compound	theory	remark	result
I4/mmm Ca4Bi2O(001) on I4/mmm Ca4As2O(001)	r2SCAN+rVV10	-	work of separation per unit area 1.24 J m⁻²; shortest interatomic distance across the interface 3.00 Å; potential step due to the interface dipole 1.14 eV
YNi2(110) on top of Sr3BiN(110)	r2SCAN+rVV10	this method failed a lab check: work of separation	work of separation per unit area 1.94 J m⁻²